{"compound": "Pb2SeTe", "space_group": "Cm", "method": "PET-OMat-S (machine-learned potential)", "ΔE_f [eV atom⁻¹]": -0.5}
{"compound": "Ba2CaHf3O9", "space_group": "#123", "method": "DFT (PBE)", "ΔE_f [eV atom⁻¹]": -3.3}
{"compound": "NbW4C5", "space_group": "P-6m2", "method": "r2SCAN meta-GGA", "remark": "doubtful: it includes the strain energy of another functional's geometry", "ΔE_f [eV atom⁻¹]": -0.2}
{"compound": "Co7Ir3", "space_group": "#156", "method": "r2SCAN meta-GGA", "remark": "doubtful: it includes the strain energy of another functional's geometry", "ΔE_f [eV atom⁻¹]": 0.0}
{"compound": "SnCSi2O8", "space_group": "#44", "method": "DFT (PBEsol)", "ΔE_f [eV atom⁻¹]": -1.8}
{"compound": "NiCoSi2", "space_group": "#123", "method": "DFT (PBEsol)", "ΔE_f [eV atom⁻¹]": -0.5}
{"compound": "InAlN2", "space_group": "R-3m", "method": "PET-MAD-S 1.6 (machine-learned potential)", "ΔE_f [eV atom⁻¹]": -0.6}
{"compound": "WGe", "space_group": "#51", "method": "DFT (PBEsol)", "ΔE_f [eV atom⁻¹]": 0.3}
{"compound": "Al5NP2As2", "space_group": "#160", "method": "DFT-LDA", "remark": "doubtful: it includes the strain energy of another functional's geometry", "ΔE_f [eV atom⁻¹]": -0.6}
{"compound": "GeCSi2O8", "space_group": "#143", "method": "MACE-MPA-0+D3(BJ) (machine-learned potential)", "ΔE_f [eV atom⁻¹]": -2.1}
{"compound": "Mg2CdPb", "space_group": "#25", "method": "DFT (PBE)", "ΔE_f [eV atom⁻¹]": -0.1}
{"compound": "NbMnCoIn", "space_group": "#216", "method": "DFT (PBE)", "remark": "doubtful: it includes the strain energy of another functional's geometry", "ΔE_f [eV atom⁻¹]": 0.1}